First-principles data

formula & system & method & remark & formation energy with Fermi level at valence band top (charge -4) [eV] \\
\hline
gallium phosphide & Ga-site As, dopant-favourable growth limit, (Δμ_As, Δμ_Ga) = (0, -1.05) eV with respect to the elements & r2SCAN with HSE06 band edges & the defect may not keep this charge in a larger cell; an unsure finite-size correction; not checked against measurements & 11.62 \\